DFT results

DFT-r2SCAN run on Mg12CuIn3 (P4/mmm, No. 123) finished: resistivity times mean free path along worst axis = 14.8 ×10⁻¹⁶ Ω m²
DFT-r2SCAN run on MgNi4Si6 (I-42m, No. 121) finished: resistivity times mean free path along worst axis = 28.7 ×10⁻¹⁶ Ω m²